{"compound": "Be2SeS", "space_group": "P-4m2, tetragonal", "method": "DFT-HSE06", "calculated energy gap [eV]": 3.39}
{"compound": "YHf2N3", "space_group": "P-3m1", "method": "DFT-PBEsol", "formation energy from the elements [eV/atom]": -1.91}